First-principles data

Task: estimate the DFT (PBE) result for Pb4MgSe3Te2 in R3m.
Answer: theoretical smallest direct gap 0.657 eV